First-principles data

formula & space group & functional & remark & formation energy [eV/atom] \\
\hline
CrMo2Pd6Zn3 & Cmmm & HSE06 & not the ground state & -0.4 \\
GaAlNAs & Pmn21 & vdW-DF3-opt2 & doubtful: it includes the strain energy of another functional's geometry & -0.4 \\
tetragonal SrNa$_{2}$SiTe$_{4}$ & I$\bar{4}$2m, tetragonal & PBEsol & - & -0.8 \\
tetragonal ZrWCoSi$_{2}$ & I$\bar{4}$m2, tetragonal & r2SCAN+rVV10 & - & -0.4 \\
monoclinic CuAgCdSiS$_{2}$Te$_{2}$ & C2, monoclinic & PET-OMAD-S (machine-learned potential) & - & -0.3 \\
Cu4TeSe5 & I4/m & PBEsol & - & 0.0 \\
CaAuZn3 & I4mm & SOGGA11 & - & -0.4 \\
PbGe3Si2N8 & R3m & PBEsol & - & -0.2 \\
rhombohedral LaPtZn$_{2}$ & R3m, rhombohedral & vdW-DF-C09 & - & -0.6 \\
SrSnSe2 & R-3m & MS-B86bl & - & -1.2 \\
Nb2Ta & C2/m & PBEsol & doubtful: it relaxed to a cell whose proportions differ from the given one's by over 8% & 0.0 \\
TlPbFCl2 & P21/m, #11 & rVV10 & - & -1.6 \\
tetragonal Na$_{2}$GaAlO$_{4}$ & I$\bar{4}$, tetragonal & mBEEF & - & -2.5 \\
monoclinic ScYTl$_{2}$Te$_{3}$S & Pm, monoclinic & TPSS & doubtful: it includes the strain energy of another functional's geometry & -1.1 \\
trigonal Zr$_{2}$PtS$_{3}$Se$_{3}$ & P3m1, trigonal & rVV10 & - & -1.1 \\
tetragonal LaY$_{3}$Fe$_{4}$C$_{4}$ & I4mm, tetragonal & MACE-MPA-0 (machine-learned potential) & - & -0.2 \\